HfZrTiPtAu2Al3 in Pm, no. 6 | r²SCAN | D_calc: 10.41 g/cc | average nearest-neighbor distance ⟨d_NN⟩: 2.627 Å | unit-cell parameter a: 6.650 Å | b lattice parameter: 4.059 Å | unit-cell parameter c: 6.689 Å | lattice parameter β (conventional cell): 119.3 °
SnO2 in P6222 | HSE | D_calc: 3.658 g/cc | average nearest-neighbor distance ⟨d_NN⟩: 1.919 Å | unit-cell parameter a: 6.000 Å | unit-cell parameter c: 6.583 Å | mean interatomic distance between tin and its 4 nearest neighbouring atoms: 1.919 Å; vs expt.: SnO2 (P42/mnm): density 7 g/cm³ (288 to 298 K)
Tl2SnF2Br4 in C2/m | r²SCAN+rVV10 | D_calc: 6.021 g/cc | average nearest-neighbor distance ⟨d_NN⟩: 2.484 Å | unit-cell parameter a: 9.119 Å | b lattice parameter: 10.33 Å | unit-cell parameter c: 6.826 Å | lattice parameter β (conventional cell): 130.6 °
ZrSe2 in C2/m, no. 12 | GGA-PBEsol | D_calc: 6.660 g/cc | average nearest-neighbor distance ⟨d_NN⟩: 2.703 Å | unit-cell parameter a: 10.26 Å | b lattice parameter: 3.604 Å | unit-cell parameter c: 7.785 Å | lattice parameter β (conventional cell): 120.3 °; vs expt.: ZrSe2 (hexagonal, P-3m1): density 5.48 g/cm³
Pd5PtPb14 in I4mm, no. 107 | r²SCAN | D_calc: 11.87 g/cc | average nearest-neighbor distance ⟨d_NN⟩: 2.924 Å | unit-cell parameter a: 10.01 Å | unit-cell parameter c: 10.13 Å | mean interatomic distance between platinum and its 9 nearest neighbouring atoms: 2.992 Å | mean interatomic distance between palladium and its 9 nearest neighbouring atoms: 2.979 Å
ordered Zr1.5Ti0.5WSi2 in Amm2, no. 38 | r²SCAN | D_calc: 8.075 g/cc | average nearest-neighbor distance ⟨d_NN⟩: 2.533 Å | unit-cell parameter a: 3.724 Å | b lattice parameter: 9.475 Å | unit-cell parameter c: 9.343 Å | mean interatomic distance between titanium and its 6 nearest neighbouring atoms: 2.659 Å
Ca2IrRhO6 in C2/m, no. 12 | r²SCAN | D_calc: 6.946 g/cc | average nearest-neighbor distance ⟨d_NN⟩: 2.070 Å | unit-cell parameter a: 9.811 Å | b lattice parameter: 3.153 Å | unit-cell parameter c: 7.285 Å | lattice parameter β (conventional cell): 90.06 °
Nb2VCr21 in C2/m, no. 12 | r²SCAN | D_calc: 7.693 g/cc | average nearest-neighbor distance ⟨d_NN⟩: 2.457 Å | unit-cell parameter a: 12.89 Å | b lattice parameter: 5.756 Å | unit-cell parameter c: 8.154 Å | lattice parameter β (conventional cell): 108.6 °
ZrBrClI2 in C2 | HSE06+D3 | D_calc: 3.997 g/cc | average nearest-neighbor distance ⟨d_NN⟩: 2.588 Å | unit-cell parameter a: 13.46 Å | b lattice parameter: 8.050 Å | unit-cell parameter c: 7.063 Å | lattice parameter β (conventional cell): 89.33 °
Al5N4P in Imm2 | r²SCAN | D_calc: 3.088 g/cc | average nearest-neighbor distance ⟨d_NN⟩: 1.937 Å | unit-cell parameter a: 3.226 Å | b lattice parameter: 16.45 Å | unit-cell parameter c: 4.498 Å | mean interatomic distance between aluminum and its 3 nearest neighbouring atoms: 1.942 Å
Ca2MgMoO6 in Fm-3m, no. 225 | HSE | D_calc: 4.208 g/cc | average nearest-neighbor distance ⟨d_NN⟩: 2.068 Å | unit-cell parameter a: 7.763 Å | mean interatomic distance between calcium and its 12 nearest neighbouring atoms: 2.745 Å
CaSnCd2O4 in Pmm2, no. 25 | HSE | D_calc: 5.115 g/cc | average nearest-neighbor distance ⟨d_NN⟩: 2.182 Å | unit-cell parameter a: 3.817 Å | b lattice parameter: 7.400 Å | unit-cell parameter c: 5.144 Å | mean interatomic distance between cadmium and its 4 nearest neighbouring atoms: 2.211 Å
Mg2Pt5As2 in P4/mmm, no. 123 | r²SCAN | D_calc: 12.98 g/cc | average nearest-neighbor distance ⟨d_NN⟩: 2.578 Å | unit-cell parameter a: 4.172 Å | unit-cell parameter c: 8.627 Å | mean interatomic distance between arsenic and its 5 nearest neighbouring atoms: 2.401 Å
ordered Sc2Ni3Sn1.5Ge0.5 in Pm, no. 6 | r²SCAN | D_calc: 7.005 g/cc | average nearest-neighbor distance ⟨d_NN⟩: 2.588 Å | unit-cell parameter a: 7.483 Å | b lattice parameter: 4.295 Å | unit-cell parameter c: 7.525 Å | lattice parameter β (conventional cell): 109.7 °
WPt3 in I4/mmm | r²SCAN | D_calc: 20.94 g/cc | average nearest-neighbor distance ⟨d_NN⟩: 2.753 Å | mean interatomic distance between platinum and its 12 nearest neighbouring atoms: 2.784 Å
ordered Ta0.75Nb0.25Ni4Al in P-43m, no. 215 | r²SCAN | D_calc: 9.603 g/cc | average nearest-neighbor distance ⟨d_NN⟩: 2.472 Å | unit-cell parameter a: 6.627 Å | mean interatomic distance between niobium and its 16 nearest neighbouring atoms: 2.785 Å | mean interatomic distance between tantalum and its 16 nearest neighbouring atoms: 2.776 Å
Cs4BeAs2 in R-3m, no. 166 | HSE | D_calc: 3.748 g/cc | average nearest-neighbor distance ⟨d_NN⟩: 2.993 Å | unit-cell parameter a: 6.223 Å | unit-cell parameter c: 27.37 Å | mean nearest-neighbour (NN) separation for arsenic: 2.079 Å
In3Bi3SeS7 in Cm, no. 8 | r²SCAN | D_calc: 5.533 g/cc | average nearest-neighbor distance ⟨d_NN⟩: 2.651 Å | unit-cell parameter a: 13.95 Å | b lattice parameter: 8.206 Å | unit-cell parameter c: 8.096 Å | lattice parameter β (conventional cell): 124.3 °
Cs2AgBiI2Br4 in I4/mmm, no. 139 | r²SCAN | D_calc: 4.893 g/cc | average nearest-neighbor distance ⟨d_NN⟩: 3.109 Å | unit-cell parameter a: 8.092 Å | unit-cell parameter c: 11.98 Å | mean interatomic distance between bromine and its 2 nearest neighbouring atoms: 2.861 Å | mean interatomic distance between iodine and its 2 nearest neighbouring atoms: 2.996 Å
Nb6GaGe in Pm-3, no. 200 | r²SCAN | D_calc: 8.497 g/cc | average nearest-neighbor distance ⟨d_NN⟩: 2.623 Å | unit-cell parameter a: 5.152 Å | mean interatomic distance between germanium and its 12 nearest neighbouring atoms: 2.872 Å | mean interatomic distance between gallium and its 12 nearest neighbouring atoms: 2.889 Å
ordered ZrTe1.25S0.75 in Cm, no. 8 | r²SCAN+D3(BJ) | D_calc: 5.337 g/cc | average nearest-neighbor distance ⟨d_NN⟩: 2.701 Å | unit-cell parameter a: 27.14 Å | b lattice parameter: 3.850 Å | unit-cell parameter c: 6.656 Å | lattice parameter β (conventional cell): 100.5 °
Cu2NbVO6 in R3, no. 146 | r²SCAN | D_calc: 5.758 g/cc | average nearest-neighbor distance ⟨d_NN⟩: 1.891 Å | unit-cell parameter a: 5.089 Å | unit-cell parameter c: 14.15 Å | mean interatomic distance between vanadium and its 3 nearest neighbouring atoms: 1.804 Å
ordered Sr0.5Ca0.5Ru2Ga5 in C2/m, no. 12 | r²SCAN | D_calc: 7.015 g/cc | average nearest-neighbor distance ⟨d_NN⟩: 2.545 Å | unit-cell parameter a: 11.10 Å | b lattice parameter: 7.167 Å | unit-cell parameter c: 7.822 Å | lattice parameter β (conventional cell): 110.8 °
Mg6STe5 in C2/m, no. 12 | HSE | D_calc: 4.603 g/cc | average nearest-neighbor distance ⟨d_NN⟩: 2.790 Å | unit-cell parameter a: 7.123 Å | b lattice parameter: 12.34 Å | unit-cell parameter c: 7.102 Å | lattice parameter β (conventional cell): 109.4 °